Computed values

Within r²SCAN+rVV10, Cu3BS3(210) surface in Pnma is found to have an E_vac − E_VBM of 5.3 eV.
LaBO3(010) surface in C2/c was studied in DFT-r2SCAN, where its E_vac − E_VBM equals 6.0 eV.
Within DFT-PBEsol, the (110) surface of Al2MoO6 in P42/mnm is found to have an E_vac − E_VBM of 7.2 eV.
The (130) surface of YRhO3 in Cmcm was studied in DFT-r2SCAN, where its E_vac − E_VBM equals 3.4 eV.